DFT results

InGaZnO$_4$ quenched into the amorphous state at 3 K ps⁻¹, O atom (bonded to 2 Ga and 2 Zn at 1.91 to 2.14 Å), undefected host, quenched structure no. 7; HSE06 on r2SCAN geometries (remark: such values missed their lab check; a learned potential made the glass); ¹⁷O quadrupolar coupling constant C_Q: 3.43 MHz